DFT results

Within r²SCAN, Sr$_{2}$Pt$_{2}$Cu in Immm, no. 71 is found to have a density of 9.20 g/cm³, an energy above competing phases of -2 meV/atom, a cohesive energy of 4.49 eV/atom and a states at Fermi level of 0.31 per eV per atom.
UCrC$_{2}$ in Pnma, no. 62 was studied in r²SCAN, where its density equals 11.12 g/cm³, its energy above competing phases equals 16 meV/atom, its cohesive energy equals 6.25 eV/atom and its states at Fermi level equals 0.42 per eV per atom.
Within r²SCAN+rVV10, Sc8N5 in R-3m is found to have a density of 3.80 g/cm³, an energy above competing phases of 30 meV/atom, a cohesive energy of 6.16 eV/atom and a states at Fermi level of 0.48 per eV per atom.
Within r²SCAN, Fe3Ir in Fm-3m is found to have a density of 11.76 g/cm³, an energy above competing phases of 7 meV/atom, a cohesive energy of 5.43 eV/atom and a states at Fermi level of 0.28 per eV per atom.
Within r²SCAN, MgGaO(BO3) in Pnma is found to have a density of 4.27 g/cm³, an energy above competing phases of -3 meV/atom and a cohesive energy of 5.74 eV/atom.
Within r²SCAN, Sr$_{2}$AgAl$_{7}$ in P4mm, no. 99 is found to have a density of 3.58 g/cm³, an energy above competing phases of -10 meV/atom, a cohesive energy of 3.45 eV/atom and a states at Fermi level of 0.23 per eV per atom.
Within r²SCAN+rVV10, Ba$_{3}$AlP$_{3}$ in Cmce, no. 64 is found to have a density of 4.17 g/cm³, an energy above competing phases of -35 meV/atom and a cohesive energy of 4.26 eV/atom.
UAl$_{2}$Ge in P4/mmm, no. 123 was studied in r²SCAN, where its density equals 7.89 g/cm³, its energy above competing phases equals -6 meV/atom, its cohesive energy equals 4.46 eV/atom and its states at Fermi level equals 0.60 per eV per atom.